Calculated properties

At the r²SCAN level, hexagonal Co7 V1 (space group P-6m2) (remark: doubtful) shows an elastic tensor component C13 of 117.2 GPa, an elastic tensor component C33 of 385.0 GPa, an elastic tensor component C44 of 94.64 GPa, a largest local magnetic moment (spin contribution) of 1.886 μB, a Poisson's ratio from the Hill-averaged bulk and shear moduli of 0.307 and an aggregate compressional wave velocity VP of 6.178 km/s.